{"compound": "zinc-blende indium(III) phosphide", "space_group": "F-43m", "system": "silicon at the indium position complexed with oxygen at the phosphorus position (SiIn–OP), most stable geometry for each charge state", "method": "DD-r2SCAN", "lowest principal value of the elastic dipole (positive if it expands the crystal) (charge 0) [eV]": -20.5, "middle principal value of the elastic dipole (positive if it expands the crystal) (charge 0) [eV]": -18.2, "highest principal value of the elastic dipole (positive if it expands the crystal) (charge 0) [eV]": -5.8}
{"compound": "hafnon (hafnium orthosilicate)", "system": "oxygen vacancy complexed with sulfur at the oxygen position (VO–SO), minimum-energy geometry along the jump path", "method": "r2SCAN", "remark": "not checked against measurements", "lowest principal value of the elastic dipole (positive if it expands the crystal) (charge +2, Fermi level at the valence band top) [eV]": 3.3, "middle principal value of the elastic dipole (positive if it expands the crystal) (charge +2, Fermi level at the valence band top) [eV]": 13.4, "highest principal value of the elastic dipole (positive if it expands the crystal) (charge +2, Fermi level at the valence band top) [eV]": 21.6}
{"compound": "zinc-blende gallium(III) arsenide", "system": "selenium at the arsenic position complexed with an arsenic-on-gallium antisite defect (SeAs–AsGa), most stable geometry for each charge state", "method": "r2SCAN", "lowest principal value of the elastic dipole (positive if it expands the crystal) (charge +1, Fermi level at the valence band top) [eV]": 1.1, "middle principal value of the elastic dipole (positive if it expands the crystal) (charge +1, Fermi level at the valence band top) [eV]": 1.1, "highest principal value of the elastic dipole (positive if it expands the crystal) (charge +1, Fermi level at the valence band top) [eV]": 14.6}
{"compound": "cubic zinc sulphide", "system": "sodium at the zinc position complexed with silver at the zinc position (NaZn–AgZn), most stable geometry for each charge state", "method": "DD-r2SCAN", "remark": "not checked against measurements", "lowest principal value of the elastic dipole (positive if it expands the crystal) (charge 0) [eV]": 3.4, "middle principal value of the elastic dipole (positive if it expands the crystal) (charge 0) [eV]": 13.0, "highest principal value of the elastic dipole (positive if it expands the crystal) (charge 0) [eV]": 14.5}
{"compound": "alpha-quartz GeO2", "space_group": "P3121", "system": "interstitial Cr, in the lowest form on its migration path", "method": "HSE06", "remark": "a rival form or path lies close; the supercell may bias an open shell's anisotropy; not checked against measurements", "lowest principal value of the elastic dipole (positive if it expands the crystal) (charge +3, Fermi level at the valence band top) [eV]": -4.5, "middle principal value of the elastic dipole (positive if it expands the crystal) (charge +3, Fermi level at the valence band top) [eV]": -1.3, "highest principal value of the elastic dipole (positive if it expands the crystal) (charge +3, Fermi level at the valence band top) [eV]": -0.4}
{"compound": "zinc-blende gallium(III) phosphide", "system": "germanium interstitial (Ge_i), minimum-energy geometry along the jump path", "method": "DD-r2SCAN", "remark": "a rival form or path lies close; not checked against measurements", "lowest principal value of the elastic dipole (positive if it expands the crystal) (charge 0) [eV]": 6.7, "middle principal value of the elastic dipole (positive if it expands the crystal) (charge 0) [eV]": 13.4, "highest principal value of the elastic dipole (positive if it expands the crystal) (charge 0) [eV]": 24.6}
{"compound": "wurtzite GaN", "space_group": "P63mc", "system": "Ge on Ga's site next to Mn on Ga's site, in its lowest form at each charge", "method": "r2SCAN", "remark": "not checked against measurements", "lowest principal value of the elastic dipole (positive if it expands the crystal) (charge 0) [eV]": 2.9, "middle principal value of the elastic dipole (positive if it expands the crystal) (charge 0) [eV]": 2.9, "highest principal value of the elastic dipole (positive if it expands the crystal) (charge 0) [eV]": 4.1}
{"compound": "ZrSiO4", "space_group": "I41/amd", "system": "La on Zr's site next to Y on Zr's site, in its lowest form at each charge", "method": "HSE06", "remark": "the supercell may bias an open shell's anisotropy; not checked against measurements", "lowest principal value of the elastic dipole (positive if it expands the crystal) (charge 0) [eV]": 33.6, "middle principal value of the elastic dipole (positive if it expands the crystal) (charge 0) [eV]": 35.2, "highest principal value of the elastic dipole (positive if it expands the crystal) (charge 0) [eV]": 46.8}
{"compound": "monoclinic HfO2", "space_group": "P21/c", "system": "Ba on Hf's site next to Sn on Hf's site, in its lowest form at each charge", "method": "DD-r2SCAN", "remark": "not checked against measurements", "lowest principal value of the elastic dipole (positive if it expands the crystal) (charge -2, Fermi level at the valence band top) [eV]": 19.2, "middle principal value of the elastic dipole (positive if it expands the crystal) (charge -2, Fermi level at the valence band top) [eV]": 25.3, "highest principal value of the elastic dipole (positive if it expands the crystal) (charge -2, Fermi level at the valence band top) [eV]": 44.9}
{"compound": "diamond cubic Si", "space_group": "Fd-3m", "system": "Au on Si's site next to Sn on Si's site, in its lowest form at each charge", "method": "DD-r2SCAN", "remark": "the spin is unsure", "lowest principal value of the elastic dipole (positive if it expands the crystal) (charge -1, Fermi level at the valence band top) [eV]": -3.0, "middle principal value of the elastic dipole (positive if it expands the crystal) (charge -1, Fermi level at the valence band top) [eV]": 13.5, "highest principal value of the elastic dipole (positive if it expands the crystal) (charge -1, Fermi level at the valence band top) [eV]": 14.3}
{"compound": "sapphire (aluminum oxide)", "system": "yttrium at the aluminum position complexed with chlorine at the oxygen position (YAl–ClO), most stable geometry for each charge state", "method": "HSE06", "remark": "not checked against measurements", "lowest principal value of the elastic dipole (positive if it expands the crystal) (charge +1, Fermi level at the valence band top) [eV]": 27.3, "middle principal value of the elastic dipole (positive if it expands the crystal) (charge +1, Fermi level at the valence band top) [eV]": 39.5, "highest principal value of the elastic dipole (positive if it expands the crystal) (charge +1, Fermi level at the valence band top) [eV]": 44.6}
{"compound": "wurtzite aluminum nitride", "system": "zirconium at the aluminum position complexed with carbon at the nitrogen position (ZrAl–CN), most stable geometry for each charge state", "method": "r2SCAN", "remark": "not checked against measurements", "lowest principal value of the elastic dipole (positive if it expands the crystal) (charge -1, Fermi level at the valence band top) [eV]": 4.4, "middle principal value of the elastic dipole (positive if it expands the crystal) (charge -1, Fermi level at the valence band top) [eV]": 23.5, "highest principal value of the elastic dipole (positive if it expands the crystal) (charge -1, Fermi level at the valence band top) [eV]": 27.1}
{"compound": "4H-SiC", "space_group": "P63mc", "system": "P on Si's site next to S on C's site, in its lowest form at each charge", "method": "DD-r2SCAN", "remark": "the pair may not be bound; not checked against measurements", "lowest principal value of the elastic dipole (positive if it expands the crystal) (charge +2, Fermi level at the valence band top) [eV]": 5.3, "middle principal value of the elastic dipole (positive if it expands the crystal) (charge +2, Fermi level at the valence band top) [eV]": 14.1, "highest principal value of the elastic dipole (positive if it expands the crystal) (charge +2, Fermi level at the valence band top) [eV]": 19.5}
{"compound": "bixbyite indium(III) oxide", "space_group": "Ia-3", "system": "titanium at the indium position complexed with carbon at the oxygen position (TiIn–CO), most stable geometry for each charge state", "method": "HSE06", "remark": "the supercell may bias an open shell's anisotropy; not checked against measurements", "lowest principal value of the elastic dipole (positive if it expands the crystal) (charge +2, Fermi level at the valence band top) [eV]": -2.9, "middle principal value of the elastic dipole (positive if it expands the crystal) (charge +2, Fermi level at the valence band top) [eV]": -0.5, "highest principal value of the elastic dipole (positive if it expands the crystal) (charge +2, Fermi level at the valence band top) [eV]": 4.9}
{"compound": "ordered Hf0.5Zr0.5O2", "space_group": "Pc", "system": "yttrium at the hafnium position complexed with aluminum at the zirconium position (YHf–AlZr), alloy with ordered site occupancies, energetically preferred defect structure taken separately for each charge", "method": "DD-r2SCAN", "remark": "not checked against measurements", "lowest principal value of the elastic dipole (positive if it expands the crystal) (charge 0) [eV]": 4.0, "middle principal value of the elastic dipole (positive if it expands the crystal) (charge 0) [eV]": 11.1, "highest principal value of the elastic dipole (positive if it expands the crystal) (charge 0) [eV]": 12.1}
{"compound": "beta-gallium(III) oxide", "system": "gallium vacancy complexed with hafnium at the gallium position (VGa–HfGa), most stable geometry for each charge state", "method": "DD-r2SCAN", "remark": "not checked against measurements", "lowest principal value of the elastic dipole (positive if it expands the crystal) (charge -2, Fermi level at the valence band top) [eV]": 3.0, "middle principal value of the elastic dipole (positive if it expands the crystal) (charge -2, Fermi level at the valence band top) [eV]": 8.5, "highest principal value of the elastic dipole (positive if it expands the crystal) (charge -2, Fermi level at the valence band top) [eV]": 19.6}
{"compound": "wurtzite beryllia", "system": "beryllium vacancy complexed with nickel at the beryllium position (VBe–NiBe), minimum-energy geometry along the jump path", "method": "HSE06", "remark": "a rival form or path lies close; the supercell may bias an open shell's anisotropy; not checked against measurements", "lowest principal value of the elastic dipole (positive if it expands the crystal) (charge -2, Fermi level at the valence band top) [eV]": 11.0, "middle principal value of the elastic dipole (positive if it expands the crystal) (charge -2, Fermi level at the valence band top) [eV]": 14.7, "highest principal value of the elastic dipole (positive if it expands the crystal) (charge -2, Fermi level at the valence band top) [eV]": 26.5}
{"compound": "α-quartz silicon dioxide", "system": "copper interstitial complexed with carbon at the oxygen position (Cu_i–C_O), most stable geometry for each charge state", "method": "DD-r2SCAN", "remark": "the spin is unsure; the supercell may bias an open shell's anisotropy; not checked against measurements", "lowest principal value of the elastic dipole (positive if it expands the crystal) (charge +1, Fermi level at the valence band top) [eV]": 1.4, "middle principal value of the elastic dipole (positive if it expands the crystal) (charge +1, Fermi level at the valence band top) [eV]": 2.0, "highest principal value of the elastic dipole (positive if it expands the crystal) (charge +1, Fermi level at the valence band top) [eV]": 8.5}
{"compound": "cubic boron nitride", "space_group": "F-43m", "system": "boron vacancy complexed with scandium at the boron position (VB–ScB), minimum-energy geometry along the jump path", "method": "r2SCAN", "remark": "not checked against measurements", "lowest principal value of the elastic dipole (positive if it expands the crystal) (charge -3, Fermi level at the valence band top) [eV]": 19.7, "middle principal value of the elastic dipole (positive if it expands the crystal) (charge -3, Fermi level at the valence band top) [eV]": 44.1, "highest principal value of the elastic dipole (positive if it expands the crystal) (charge -3, Fermi level at the valence band top) [eV]": 53.7}
{"compound": "sinoite (disilicon dinitride oxide)", "system": "sulfur interstitial (S_i), minimum-energy geometry along the jump path", "method": "PBEsol", "remark": "not checked against measurements", "lowest principal value of the elastic dipole (positive if it expands the crystal) (charge -2, Fermi level at the valence band top) [eV]": 6.2, "middle principal value of the elastic dipole (positive if it expands the crystal) (charge -2, Fermi level at the valence band top) [eV]": 14.7, "highest principal value of the elastic dipole (positive if it expands the crystal) (charge -2, Fermi level at the valence band top) [eV]": 24.0}
{"compound": "diamond-cubic Ge", "space_group": "Fd-3m", "system": "Sb on Ge's site next to a vacancy of Ge, in its lowest form at each charge", "method": "r2SCAN", "remark": "the spin is unsure", "lowest principal value of the elastic dipole (positive if it expands the crystal) (charge -1, Fermi level at the valence band top) [eV]": -5.9, "middle principal value of the elastic dipole (positive if it expands the crystal) (charge -1, Fermi level at the valence band top) [eV]": -5.9, "highest principal value of the elastic dipole (positive if it expands the crystal) (charge -1, Fermi level at the valence band top) [eV]": 0.4}
{"compound": "m-zirconium dioxide", "system": "nitrogen at the oxygen position complexed with gallium at the zirconium position (NO–GaZr), most stable geometry for each charge state", "method": "HSE06", "remark": "the supercell may bias an open shell's anisotropy; not checked against measurements", "lowest principal value of the elastic dipole (positive if it expands the crystal) (charge +3, Fermi level at the valence band top) [eV]": 3.6, "middle principal value of the elastic dipole (positive if it expands the crystal) (charge +3, Fermi level at the valence band top) [eV]": 8.6, "highest principal value of the elastic dipole (positive if it expands the crystal) (charge +3, Fermi level at the valence band top) [eV]": 13.4}
{"compound": "B4 zinc(II) oxide", "system": "sulfur at the oxygen position complexed with silver at the zinc position (SO–AgZn), most stable geometry for each charge state", "method": "HSE06", "remark": "not checked against measurements", "lowest principal value of the elastic dipole (positive if it expands the crystal) (charge 0) [eV]": 11.9, "middle principal value of the elastic dipole (positive if it expands the crystal) (charge 0) [eV]": 18.2, "highest principal value of the elastic dipole (positive if it expands the crystal) (charge 0) [eV]": 18.2}